According to r²SCAN, Cu_Mo at the (112)[1-10] STGB in C11b MoSi2 (GB solute coverage = 1.22 atoms nm⁻²) (remark: not checked against measurements) has a segregation energy from the same sort of site in bulk MoSi2 (negative if bound) (most stable site) of -0.65 eV.